Simulation summary

r2SCAN predicts that the Ni-Cu-Au compound NiCu$_3$Au$_2$ (Cmmm) has an ε″ (interband, 3 eV) of 8.4 and an ε″ (interband, 5 eV) of 5.5. r2SCAN+rVV10 predicts that Sb (Cmce) has an ε″ (interband, 0.5 eV) of 4.8, an ε″ (interband, 0.75 eV) of 7.7, an ε″ (interband, 1 eV) of 13, an ε″ (interband, 1.25 eV) of 19, an ε″ (interband, 1.5 eV) of 22 and an ε″ (interband, 2 eV) of 37. r2SCAN predicts that the Y-Pd-Al compound YPdAl$_3$ (Pnma) has an ε″ (interband, 3 eV) of 16 and an ε″ (interband, 5 eV) of 7.4. r2SCAN gives the Y-Pd-Au compound YPd$_6$Au$_6$ (Immm) an ε″ (interband, 0.5 eV) of 103, an ε″ (interband, 0.75 eV) of 53, an ε″ (interband, 1 eV) of 28, an ε″ (interband, 1.25 eV) of 22, an ε″ (interband, 1.5 eV) of 18 and an ε″ (interband, 2 eV) of 17. r2SCAN+rVV10 predicts that pyrite-type Ir$_3$Te$_8$ (R$\bar{3}$) has an ε″ (interband, 3 eV) of 20 and an ε″ (interband, 5 eV) of 9.1. r2SCAN predicts that the Ca-Ni-Sn compound CaNi$_2$Sn (R$\bar{3}$m) has an ε″ (interband, 3 eV) of 6.9 and an ε″ (interband, 5 eV) of 4.9. r2SCAN predicts that the Ni-Pd-Cu compound NiPd$_2$Cu (P4/mmm) has an ε″ (interband, 0.5 eV) of 64, an ε″ (interband, 0.75 eV) of 48, an ε″ (interband, 1 eV) of 30, an ε″ (interband, 1.25 eV) of 28, an ε″ (interband, 1.5 eV) of 27 and an ε″ (interband, 2 eV) of 17. r2SCAN predicts that Mg3Pd4Ga7 (C2/m) has an ε″ (interband, 3 eV) of 14 and an ε″ (interband, 5 eV) of 6.3. r2SCAN predicts that LaRhPdSnSb (P4/nmm) has an ε″ (interband, 3 eV) of 8.3 and an ε″ (interband, 5 eV) of 7.6. r2SCAN predicts that the Zn-Ga compound ZnGa$_2$ (I4/mmm) has an ε″ (interband, 3 eV) of 4.9 and an ε″ (interband, 5 eV) of 0.98. r2SCAN predicts that LaRuGe (lanthanum ruthenium germanide) (P4/nmm) has an ε″ (interband, 0.5 eV) of 15, an ε″ (interband, 0.75 eV) of 18, an ε″ (interband, 1 eV) of 25, an ε″ (interband, 1.25 eV) of 19, an ε″ (interband, 1.5 eV) of 16 and an ε″ (interband, 2 eV) of 20. r2SCAN predicts that the Ta-Nb-W compound TaNb$_2$W (P4/mmm) has an ε″ (interband, 0.5 eV) of 22, an ε″ (interband, 0.75 eV) of 27, an ε″ (interband, 1 eV) of 15, an ε″ (interband, 1.25 eV) of 13, an ε″ (interband, 1.5 eV) of 14 and an ε″ (interband, 2 eV) of 20. r2SCAN gives LaCu3In2 (Cmmm) an ε″ (interband, 3 eV) of 9.7 and an ε″ (interband, 5 eV) of 7.8. r2SCAN gives Pd$_3$AuAs$_8$ (palladium gold arsenide) (R$\bar{3}$) an ε″ (interband, 3 eV) of 24 and an ε″ (interband, 5 eV) of 8.1. r2SCAN predicts that ErPdSn (Pnma) has an ε″ (interband, 3 eV) of 9.8 and an ε″ (interband, 5 eV) of 8.8. r2SCAN gives ScTaRu2 (P4/mmm) an ε″ (interband, 0.5 eV) of 28, an ε″ (interband, 0.75 eV) of 31, an ε″ (interband, 1 eV) of 24, an ε″ (interband, 1.25 eV) of 22, an ε″ (interband, 1.5 eV) of 21 and an ε″ (interband, 2 eV) of 25.